Crystal	Space group	Case	Theory	Remark	Result
RuAl	Pm-3m	Ti migration by the vacancy mechanism, starting from Ti on Ru's site and a vacancy of Ru, whose lowest pair has Ti moved to Al's site	RPBE on r²SCAN geometries	not checked against measurements; an upper bound; activation energies built on it missed their lab check	migration barrier (in all three dimensions) 2.36 eV; top of the highest hop in which the guest moves (above the lowest guest-vacancy pair) 1.69 eV
bare Mo(110)	-	Hf atom (in C14H20HfO; bonded to O, H and 7 C, and to Mo of the surface) of reacted Hf(MeCp)2Me(OMe) (rearranged), coverage 0.65 per nm²	r²SCAN+rVV10	other products may be lower	bond length Hf-O 1.92 Å; bond length Hf-H 2.21 Å; shortest bond length Hf-C 2.29 Å; longest bond length Hf-C 2.84 Å; bond length Hf-Mo (to the surface) 2.91 Å; height above the adsorbate-free surface's top heavy atom 2.7 Å
aqueous wet-etch step in which two HF together break the Mo-O bond of the MoO<sub>3</sub> model MoO<sub>2</sub>(OH)-OMoO<sub>2</sub>OH	-	3 further explicit waters, etchant at 1 mol/L, its parts already together, a path on which the metal first binds the new group	ωB97M-V/C-PCM//B3LYP-D4	this method missed its lab check; the change with temperature is unreliable; a lower path may exist; the metal has fewer neighbors than in many solids, so may react far more easily than its film; the metal may hold too few waters; ωB97M-V's barriers on metals are below measured ones; forms with a further bridge, which can be much lower, were left out	log10 of the Eyring rate per bond in s⁻¹ (80 °C, 1 mol/L of preassociated etchant) 7.5
2H-WS2	P63/mmc	Nb on W's site next to interstitial H, 2H polytype, at the measured lattice, charge 0, C2v symmetry, local vibrational mode: the 3rd highest of 5	r²SCAN	-	harmonic wavenumber 760 cm-1; harmonic wavenumber (D in place of the defect's H) 551 cm-1